DFT results

Compound & Space group & Method & Calculated density [g/cc] & E$_{compound}$ − E$_{competing}$ phases [meV per atom] & E$_{coh}$ [eV per atom] \\
\hline
triclinic CuTaWO$_7$ & P1, #1 & r2SCAN+rVV10 & 7.59 & 34 & 6.25 \\